First-principles data

With PBEsol + harmonic transition-state theory on rescaled r²SCAN geometries and vibrations, we obtain for Cl migration by the interstitial mechanism in OsAl (space group Pm-3m) (remark: not checked against measurements; the small cell strains the saddle, raising its energy; the barrier differs much at the rougher settings that chose the path; most of the impurity would be trapped at vacancies, so a measured diffusivity would be lower) a log10 of the diffusivity in m²/s (100 °C) of -19.9, a log10 of the diffusivity in m²/s (400 °C) of -13.8, a log10 of the diffusivity in m²/s (800 °C) of -11.1, an activation energy of diffusion (Arrhenius slope at 400 °C) of 1.00 eV and a log10 of the diffusion prefactor D0 in m²/s (400 °C) of -6.4.
Calculations on an N atom (bonded to 3 Si at 1.73 to 1.89 Å; 1.9 Å from the defect's centre; 0.9 Å into the 4H-SiC from the interface) at a Si dangling bond (backed by two C and one N) (charge -1; 0.4 Å into the 4H-SiC from the interface) in a stack of nitrided SiO2 layer on (11-20)-oriented 4H-SiC with HSE06 ΔSCF (remark: atoms' shifts narrowly missed their lab check; one small model of the interface) yield a core-level N 1s binding-energy shift (relative to the same atom without the defect) of -1.22 eV.
With PBE0-D3(BJ)//ωB97X-D3(BJ), we obtain for gaseous Fe(acac)2 (name: bis(acetylacetonato)iron) (remark: not checked against measurements; not a one-electron transition, so may not be a spectrum's first strong band) an anion vertical detachment energy of 0.60 eV.
Calculations on w-GaN:Sc with Sc at 16.7% of cation sites, filling adjacent (0001) cation layers successively (variable-cell relaxation to zero stress, Ga40Sc8N48 supercell, single-domain state) with LDA (remark: not checked against measurements) yield a piezoelectric constant e33 of 0.88 C/m², a piezoelectric constant e31 of -0.41 C/m², a piezoelectric constant e15 of -0.36 C/m² and a piezoelectric constant e31,f of a clamped film of -0.71 C/m².
With r2SCAN, we obtain for the Si-terminated fluorite CoSi2(111) homojunction at an interfacial C coverage of 3.3 atoms nm⁻² (written bottom/top, close-packed rows ∥, the two leads aligned with each other) (remark: an idealized interface; a lower structure may exist) a mean Bader charge of the interlayer's C atoms of -2.09 e, a shortest C-Si distance of 1.98 Å and a shortest C-Co distance of 3.32 Å.
Calculations on a C atom (in C2H5Al; bonded to 2 H, C and Al) of reacted AlEt3 (split into C2H5Al (on O) and 2 × C2H5 (on Al)) on clean α-Al2O3(0001) (at a coverage of 0.73/nm²) with r²SCAN ΔSCF on r²SCAN+rVV10 geometries (remark: its lab check passed, but had no case like this; other products may be lower) yield a core-level C 1s binding energy (from the vacuum level of the adsorbate-free surface, calibrated to one measured line) of 288.08 eV.
With r²SCAN+rVV10, we obtain for MoO2Cl2 precursor or reactant on an unpassivated monoclinic WO3(001) surface (molecular adsorbate, areal density 0.92 nm⁻²) (remark: not checked against measurements) an adsorption energy (negative if bound) of -1.24 eV.
Calculations on the etch step (*Ge)SiHF2 + HCl(g) → *GeH + SiHClF2(g) (HCl breaking the last Si-Ge back bond) on Ge(111), with one H on each top Ge atom (1.25 nm² cell) with HSE06-D3(BJ)//r²SCAN+rVV10 with a ωB97M-V cluster correction (remark: r2SCAN+rVV10 missed its lab check on barriers) yield an activation barrier (from the adsorbed state) of 1.56 eV, a transition-state energy (relative to the separated reactants) of 1.35 eV and a reverse barrier (from the adsorbed products) of 2.26 eV.
With HSE06, we obtain for the Cl–F complex (Cl_{O}–F_{O}) in monoclinic zirconia (space group P21/c, monoclinic) (most favourable atomic arrangement for each defect charge) (remark: not checked against measurements) a lowest principal value of the elastic dipole (positive if it expands the crystal) (charge 0) of 3.3 eV, a middle principal value of the elastic dipole (positive if it expands the crystal) (charge 0) of 8.9 eV and a highest principal value of the elastic dipole (positive if it expands the crystal) (charge 0) of 18.8 eV.
Calculations on hexagonal LuAuIn (space group P-62m, hexagonal) (r2SCAN-optimized geometry) with HSE06 + Boltzmann transport with a constant mean free path (remark: the same calculation in r2SCAN missed its lab check; so anisotropic that a polycrystal's value can lie far from the mean) yield an ordinary weak-field Hall coefficient at 295 K (negative if electron-like) (field along a) of 2.77 ×10⁻¹⁰ m³/C, an ordinary weak-field Hall coefficient at 295 K (negative if electron-like) (field along c) of 56.0 ×10⁻¹⁰ m³/C and an ordinary weak-field Hall coefficient at 295 K (negative if electron-like) (averaged over directions) of 20.5 ×10⁻¹⁰ m³/C.
Calculations on LaPt2Ge2 (space group P4/nmm) (r2SCAN structure) with LAK yield a mean Fermi velocity of 5.90 ×10⁵ m/s.
With RPBE ΔSCF on r²SCAN+rVV10 geometries, we obtain for a Cl atom (in Cl2In; bonded to In, and to Ir of the surface) of reacted InCl3 (split into Cl2In (on Ir) and Cl (on Ir)) on bare Ir(111) (coverage 0.98 per nm²) (remark: its lab check passed, but had no case like this; other products may be lower) a core-level Cl 2p3/2 binding energy (from the Fermi level, calibrated to one measured line) of 197.77 eV.
With harmonic transition-state theory on r²SCAN+rVV10//rev-vdW-DF2, we obtain for the reaction Al(CH3CH(CH2)CH3)3* + TiBr4* → Al(CH3CH(CH2)CH3)3Br* + TiBr3* on Al-terminated γ-TiAl(110) (remark: the same calculation in rev-vdW-DF2 missed its lab check on barriers; the energy of spin polarization is rev-vdW-DF2's; the saddle is only one stage's, and another may be higher; DFT didn't follow the whole path; the slab's lower magnetic state isn't used) a log10 of the forward rate constant in s⁻¹ (200 °C, per site at unit coverages) of 5.8, a log10 of the forward rate constant in s⁻¹ (300 °C, per site at unit coverages) of 7.3, a log10 of the forward rate constant in s⁻¹ (400 °C, per site at unit coverages) of 8.3 and a log10 of the backward rate constant in s⁻¹ (300 °C, per site at unit coverages) of 8.4.
With r²SCAN-D4//ωB97X-D3(BJ), we obtain for the gas-phase dissociative ionization e⁻ + AcOtBu → (CH3)3COCO⁺ (as loosely held pieces) + CH3 + 2 e⁻ (parent molecule: tert-butyl acetate) a thermochemical threshold energy at 0 K of 9.27 eV.
With detailed balance with unit sticking on r²SCAN+rVV10//rev-vdW-DF2, we obtain for MoH2Cp2 adsorbed on Mo(111) (remark: the same calculation in rev-vdW-DF2 missed its lab check on binding energies; some starts fell apart, so it may be short-lived) a log10 of the desorption rate constant in s⁻¹ (200 °C) of -27.2, a log10 of the desorption rate constant in s⁻¹ (300 °C) of -19.3 and a log10 of the desorption rate constant in s⁻¹ (400 °C) of -13.8.
With LAK on r²SCAN geometries, we obtain for an In atom (bonded to 6 O; 3.22 Å from the defect) at interstitial H (charge -1; as H on metal; nearest metals Zn at 1.6 Å, In at 2.3 Å, In at 2.5 Å, Zn at 2.8 Å and In at 3.1 Å) in amorphous In-Zn oxide (In:Zn = 1:2) (remark: such values missed their lab check, which had only other elements; a learned potential made the glass; the structure isn't a minimum in HSE06; usually not the lowest form at this charge; includes a lasting rearrangement of the glass) a quadrupole coupling C_Q of ¹¹⁵In of 212 MHz.
Calculations on the gas-phase reaction MoOCl4 + B(OH)(OSiH3)2 → MoO(OB(OSiH3)2)Cl3 + HCl (second reactant: a molecular model of boron's hydroxyl; surface modeled: silica) with transition-state theory with Eckart tunneling on ωB97M-V//ωB97X-D3(BJ) (remark: not checked against measurements) yield a log10 of the rate constant in cm³ molecule⁻¹ s⁻¹ (100 °C, high-pressure limit) of -18.8, a log10 of the rate constant in cm³ molecule⁻¹ s⁻¹ (200 °C, high-pressure limit) of -18.1, a log10 of the rate constant in cm³ molecule⁻¹ s⁻¹ (300 °C, high-pressure limit) of -17.7 and a log10 of the rate constant in cm³ molecule⁻¹ s⁻¹ (400 °C, high-pressure limit) of -17.3.
Calculations on the gas-phase electron-impact dissociative ionization e + IrF(CO) → IrF⁺ + CO + 2e with B2GP-PLYP-D3(BJ)//ωB97X-D3(BJ) (remark: not checked against measurements) yield a thermochemical threshold energy at 0 K of 12.39 eV.
Calculations on an N atom (bonded to 2 C and Si, and to Si of the surface; one of 2 alike) of intact adsorbed SiH(NMe2)3 on adsorbate-free Si(100) with buckled Si-Si dimers in a p(2×2) arrangement (at a coverage of 0.85/nm²) with r²SCAN on r²SCAN+rVV10 geometries (remark: at best metastable, as a reacted form is lower) yield a Bader charge of N (ground state) of -1.60 e, a Bader charge of N (with the core hole, counting its charge) of -1.40 e, an adsorbate's gain of Bader electrons with the core hole (which overstates the charge transfer) of 0.24 and a range of the initial-state N 1s shifts over the like atoms (highest less lowest) of 0.10 eV.
Calculations on the reaction H2S(g) → S(surface) + H2(g) on S/Cu(110) with 16.7 S atoms nm⁻² adsorbed on the originally clean surface (0.72 nm² supercell) with RPBE//r²SCAN+rVV10 (remark: r2SCAN+rVV10 missed its lab check; a rebuilt layer, which a real surface needn't reach) yield a mean reaction energy (from zero up to this coverage) of -0.34 eV.
Calculations on dissociative electron ionisation of an isolated GaCl3(C2H4) molecule into GaCl2(C2H4)⁺, atomic chlorine and 2 outgoing electrons with B2GP-PLYP-D3(BJ)//ωB97X-D3(BJ) (remark: not checked against measurements) yield a thermochemical threshold energy at 0 K of 11.20 eV.
With RPBE, we obtain for substitutional Co in niobium (remark: the same calculation in PBEsol missed its lab check) an isotropic principal value of the elastic dipole (positive if it expands the crystal) of -8.4 eV.
Calculations on an In atom (bonded to 4 O; to 5 O without the defect; 3.65 Å from the defect) at an O vacancy holding one H (charge +1; as H on metal; the missing O was bonded to 3 In and 1 Ga; nearest metals Ga at 1.7 Å, In at 2.2 Å, In at 2.5 Å, Ga at 3.3 Å and In at 3.4 Å) in amorphous In-Ga oxide (In:Ga = 3:1) with r2SCAN (remark: not checked against measurements; a learned potential made the glass; without the cell's charged background, about 0.2 eV higher per unit of positive charge; with the core hole its sign may differ) yield an initial-state In 1s binding-energy shift (relative to its element's mean in the defect-free film) of 0.45 eV and an initial-state In 1s binding-energy shift (relative to the same atom without the defect) of -0.02 eV.
Calculations on the reaction N-SiH2I* + NH3 → N-SiH2(NH2)* + HI (co-reactant's ligand exchange; following N-H* + SiH2I2 → N-SiH2I* + HI; the grafted Si is bonded to one NH of the surface) on β-Si3N4(0001) substrate with reactive-site densities of 6.0 NH2/nm² and 6.0 NH/nm² (1.50 nm² supercell) with transition-state theory on ωB97M-V//r²SCAN+rVV10 with a CCSD(T) cluster correction (remark: r2SCAN+rVV10 missed its lab check on barriers; the products lie above the transition state) yield a log10 of the rate constant of crossing the barrier in s⁻¹ (from the adsorbed state, 300 °C) of 7.2 and a log10 of the rate constant of crossing the barrier in s⁻¹ (from the adsorbed state, 400 °C) of 7.8.
Calculations on the aqueous equilibrium [Cd(H2O)7]²⁺ + F⁻ ⇌ [CdF(H2O)5]⁺ + 2 H2O with r²SCAN-D4/SMD//B3LYP-D4 with no outer waters (remark: the same calculation in ωB97M-V/SMD missed its lab check; the method's mean absolute error on like measurements is 8.8 log units) yield a log10 of the binding constant at 25 °C of 13.5.
Calculations on the reaction Al(CH3CH(CH2)CH3)(Me-amd)* → Al(CH3CH(CH2)CH3)* + Me-amd* on Al-terminated θ-CuAl2(001) (Me-amd: N,N'-dimethylacetamidinate) with r²SCAN+rVV10//rev-vdW-DF2 (remark: this method puts whole depositions too far uphill) yield a reaction energy (each species adsorbed separately) of 0.37 eV.
Calculations on gaseous GeH3Br (name: bromogermane) with ωB97M-V//ωB97X-D3(BJ) yield a Ge 4p share of the extra electron's orbital in the relaxed anion of 44 %, a Br 4p share of the extra electron's orbital in the relaxed anion of 26 %, a Ge 4s share of the extra electron's orbital in the relaxed anion of 15 %, a H 1s share of the extra electron's orbital in the relaxed anion of 11 % and a root-mean-square radius of the extra electron's orbital in the relaxed anion of 2.2 Å.
Calculations on the formation of Cl* and Si* from SiCl* on a CoSi(100) slab whose termination exposes both Co and Si atoms with r²SCAN+rVV10//rev-vdW-DF2 (remark: not checked against measurements; the slab's lower magnetic state isn't used) yield a reaction energy (each species adsorbed separately) of -0.03 eV.
With r²SCAN+rVV10, we obtain for polar orthorhombic (Pca21) ZrO2 with uncompensated vacancies on 1.56% of the O sites (stress-free, Zr32O63 cell, single domain, axis 1 the long one and 3 along the polarization as counted from fluorite) (remark: not checked against measurements) an elastic constant C11 of 375 GPa, an elastic constant C22 of 380 GPa, an elastic constant C33 of 356 GPa, an elastic constant C23 of 121 GPa, an elastic constant C13 of 110 GPa and an elastic constant C12 of 148 GPa.
With PBEsol (partly with r²SCAN force constants) + T-matrix and Boltzmann transport, we obtain for interstitial N in cubic carbon (space group Fd-3m, cubic) (1×10²⁰ cm⁻³ of defects in the -1 charge state, neglecting phonon-carrier scattering) (remark: the same calculation in r2SCAN missed its lab check on dopants that give free carriers; from a small supercell, whose images affect the defect strongly) a reduction of the lattice thermal conductivity at 300 K of 62 % and an added thermal resistivity at 300 K of 0.69 m K/kW.
Calculations on the first transition state in the aqueous cleavage of the Si-O bond of Si(OH)3-OSi(OH)3 (a cluster model of SiO2) by HF with HCl (3 further explicit waters, etchant at 1 mol/L, its parts already together, associative path; at this point: Si-F forms and H transfer) with ωB97M-V/SMD//B3LYP-D4 yield a Si-O Wiberg bond order (bond to the leaving group) of 0.68, an intrinsic atomic orbital charge on the central Si of 1.92 e, an intrinsic atomic orbital charge on the leaving O of -1.02 e and a Si-F Wiberg bond order (forming bond) of 0.24.
Calculations on V_Ga in gallium phosphide (defect charge -3, carrier-phonon scattering not included) with PBEsol (partly with r²SCAN force constants) + T-matrix and Boltzmann transport (remark: the same calculation in r2SCAN missed its lab check on dopants that give free carriers; the defect's scattering is probably a little low; the change in the bonds probably reaches beyond the atoms calculated; from a small supercell, whose images affect the defect strongly; a lower structure may have been missed; this charge state may not be the stable one) yield a lattice thermal conductivity at 300 K (1e17 defects/cm³) of 96.3 W/(m K), a lattice thermal conductivity at 300 K (1e18 defects/cm³) of 90.8 W/(m K), a lattice thermal conductivity at 300 K (1e19 defects/cm³) of 64.3 W/(m K), a lattice thermal conductivity at 300 K (1e20 defects/cm³) of 27.5 W/(m K) and a lattice thermal conductivity at 300 K (1e21 defects/cm³) of 9.73 W/(m K).